Simulation summary

ZrTiSi2 (Pmn21), (100) surface, 3.7 Å film
functional: DFT-r2SCAN
electronic DOS in a window of about ±0.2 eV centered on the Fermi energy: 0.615 states/eV per atom